BHOC(CH₃)(CHC(CH₃)(O))(ads) on Mo(110)
functional: rev-vdW-DF2
net Bader charge of the adsorbate: -1.66 e
ΔΦ (after minus before adsorption) at one adsorbate per 1.12 nm²: -0.40 eV
highest unscaled harmonic adsorbate frequency ω_max: 3027 cm^-1

diamond cubic elemental silicon (space group Fd3̄m), substitutional Au, net spin 1 μB at charge 0 and 0 μB at charge -1
functional: hybrid DFT (HSE06)
remark: the spin is unsure; such energies were too low in their lab check
vertical emission energy for radiative electron capture at charge state 0: 0.40 eV
optical ionization energy (vertical) for electron detrapping from charge -1: 0.66 eV
vertical emission energy for radiative hole capture at charge state -1: 0.48 eV
E_opt (vertical), hole photoionization to the valence band from charge 0: 0.73 eV

HfV₂H₄ (space group I4₁/a), r2SCAN structure
functional: DFT-PBEsol
ρ₀λ product along a (constant mean free path approximation): 12.5 ×10⁻¹⁶ Ω m²
resistivity–mean free path product for transport along c, constant-λ approximation: 17.3 ×10⁻¹⁶ Ω m²
product of bulk resistivity and electron mean free path ρ0λ (constant λ, conductivity averaged over directions): 13.8 ×10⁻¹⁶ Ω m²

free-standing (100) slab of nonpolar orthorhombic (Pbcn) ZrO₂ with 6 cation layers, indexed on a 5.0 × 5.6 × 5.2 Å cell, with 2 H2O taken up on each face per 29 Å² cell
functional: one-shot HSE06 on r2SCAN+rVV10 orbitals and geometries
remark: the same calculation in r2SCAN+rVV10 missed its lab check; the Pbcn crystal isn't quite a minimum
γ_surf (mean of both faces, relative to the crystal and free H2O at 0 K): 0.03 J/m2
average adsorption energy E_ads per H₂O molecule, referenced to the clean slab (negative if favourable): -1.848 eV